DFT results

## InGaZnO₄ in the amorphous state, O atom (bonded to 1 In and 2 Ga; 2.80 Å from the defect) at an O vacancy (charge +2; the missing O was bonded to 2 In and 1 Ga; nearest metals Ga at 2.1 Å, In at 2.5 Å, In at 2.5 Å, Ga at 2.6 Å and Ga at 3.3 Å)
DFT-r2SCAN results
remark: not checked against measurements; a learned potential made the glass; without the cell's charged background, about 0.2 eV higher per unit of positive charge; with the core hole its sign may differ
O 1s binding energy shift without final-state effects, relative to the O average in the defect-free film: 0.62 eV
defect-induced initial-state shift in the O 1s binding energy of the same atom: 0.38 eV